First-principles data

1. Pb4CdTe3S2 [#44]: MACE-MPA-0 (machine-learned potential) (remark: doubtful: the cell and its end members may not have kept one structure) alloy formation enthalpy from the Immm parent compounds Pb4CdTe5 and Pb4CdS5 39.81 meV/atom